Formula; Space group; Case; Functional; Relative coherence contribution to the lattice thermal conductivity at 300 K (BTE, r2SCAN, one element's mass changed) [%]; Four-phonon scattering fraction for heat-carrying modes at 300 K from the Boltzmann transport equation with r2SCAN and an altered atomic mass for one element [%]; Λ_50 at 300 K (phonon BTE, r2SCAN, mass of one element changed) [nm]; κ_L along a at 300 K (BTE, r2SCAN, one element's mass modified) [W/m-K]; κ_l,b (300 K, BTE, r2SCAN, mass substitution on one element) [W/m-K]; Phonon thermal conductivity in the c direction at 300 K from the BTE with r2SCAN force constants and one element assigned a different mass [W/m-K]
antiperovskite lithium oxide bromide; Pm-3m; temperature: 300, mass of: Br, mass: 35.5; Boltzmann equation in r2SCAN, with Br's mass set to 35.5; 6.44; 18.2; 13.4; 6.68; 6.68; 6.68
Hg2MgS3; Imm2; temperature: 300, mass of: Hg, mass: 112.4; Boltzmann equation in r2SCAN+rVV10, with Hg's mass set to 112.4; 15.62; 38.4; 6.2; 1.49; 0.63; 0.84
dolomite-type SrSn(BO3)2; R-3; temperature: 300, mass of: Sn, mass: 91.2; Boltzmann equation in r2SCAN, with Sn's mass set to 91.2; 3.06; 7.1; 40.3; 8.85; 8.85; 5.50
HgCu2SiSe3S; Cm; temperature: 300, mass of: Se, mass: 127.6; Boltzmann equation in r2SCAN+rVV10, with Se's mass set to 127.6; 7.47; 24.7; 34.4; 1.49; 1.43; 1.26
ordered Hg0.5Zn0.5S; P-4m2; temperature: 300, mass of: S, mass: 79.0; Boltzmann equation in r2SCAN+rVV10, with S's mass set to 79; 6.00; 32.0; 8.6; 2.16; 2.16; 1.04
ZnIn2SnP4; I-42m; temperature: 300, mass of: In, mass: 69.7; Boltzmann equation in r2SCAN, with In's mass set to 69.7; 0.24; 17.6; 461.9; 38.24; 38.24; 38.92
stannite ZnCu2SiTe4; I-42m; temperature: 300, mass of: Zn, mass: 200.0; Boltzmann equation in r2SCAN, with Zn's mass set to 200; 1.43; 11.5; 146.0; 5.74; 5.74; 5.02
ordered Mg0.8Zn0.2Se; R3m; temperature: 300, grain: 20, mass of: Se, mass: 127.6; Boltzmann equation in r2SCAN+rVV10, with Se's mass set to 127.6; 1.07; 14.0; 61.9; 13.98; 13.98; 11.25
Be4CdTe5; I-4m2; temperature: 300, mass of: Cd, mass: 9.0; Boltzmann equation in r2SCAN, with Cd's mass set to 9; 0.46; 8.9; 80.6; 26.39; 26.39; 12.61
BeMgSe2; I-42d; temperature: 300, mass of: Se, mass: 16.7; Boltzmann equation in r2SCAN+rVV10, with Se's mass set to 16.7; 1.20; 6.3; 112.1; 21.23; 21.23; 18.46
Mg2C; Fm-3m; temperature: 300, mass of: C, mass: 28.1; Boltzmann equation in r2SCAN, with C's mass set to 28.1; 5.13; 6.1; 9.4; 16.37; 16.37; 16.37
ilmenite-type zinc metatitanate; R-3; temperature: 300, mass of: Zn, mass: 24.3; Boltzmann equation in r2SCAN, with Zn's mass set to 24.3; 8.69; 11.0; 35.7; 7.89; 7.89; 6.31
InMg2AgS4; Cm; temperature: 300, mass of: Mg, mass: 112.0; Boltzmann equation in r2SCAN+rVV10, with Mg's mass set to 112; 8.93; 32.5; 6.1; 1.02; 1.73; 1.05
CuBe2GaTe4; I-42m; temperature: 300, mass of: Be, mass: 65.4; Boltzmann equation in r2SCAN, with Be's mass set to 65.4; 0.70; 11.1; 112.3; 16.71; 16.71; 14.55
Ca4Bi2O9; P-3c1; temperature: 300, grain: 20, mass of: Ca, mass: 24.3; Boltzmann equation in r2SCAN, with Ca's mass set to 24.3; 8.18; 3.4; 74.0; 6.31; 6.31; 5.40
indium titanate (In2TiO5); Pnma; temperature: 300, grain: 20, mass of: In, mass: 45.0; Boltzmann equation in r2SCAN, with In's mass set to 45; 18.31; 6.1; 36.1; 5.69; 7.18; 5.38
BeMgTe2; I-42d; temperature: 300, mass of: Mg, mass: 65.4; Boltzmann equation in r2SCAN+rVV10, with Mg's mass set to 65.4; 1.04; 8.5; 132.0; 10.27; 10.27; 8.85
B3 magnesium telluride; -; temperature: 300, mass of: Mg, mass: 112.4; Boltzmann equation in r2SCAN, with Mg's mass set to 112.4; 0.85; 16.6; 104.5; 9.21; 9.21; 9.21
Al4TiO8; C2/m; temperature: 300, mass of: Ti, mass: 12.0; Boltzmann equation in r2SCAN, with Ti's mass set to 12; 2.94; 4.5; 38.7; 15.11; 37.74; 18.27
YNaSe2; R-3m; temperature: 300, mass of: Y, mass: 150.4; Boltzmann equation in r2SCAN, with Y's mass set to 150.4; 3.00; 13.0; 18.2; 4.65; 4.65; 1.41
ordered Mg0.5Zn0.5Se; P-4m2; temperature: 300, mass of: Mg, mass: 65.4; Boltzmann equation in r2SCAN+rVV10, with Mg's mass set to 65.4; 0.61; 15.4; 92.8; 14.84; 14.84; 13.29
BeNa2SiO4; P21/c; temperature: 300, mass of: Si, mass: 121.0; Boltzmann equation in r2SCAN, with Si's mass set to 121; 11.73; 10.2; 30.3; 4.23; 3.87; 3.56
GaNd3O6; Cmc21; temperature: 300, mass of: O, mass: 64.0; Boltzmann equation in r2SCAN, with O's mass set to 64; 12.00; 6.0; 25.1; 2.91; 2.48; 3.55
NbBr2Cl2; Immm; temperature: 300, mass of: Br, mass: 35.5; Boltzmann equation in r2SCAN+rVV10, with Br's mass set to 35.5; 7.00; 25.8; 10.5; 5.01; 0.80; 0.60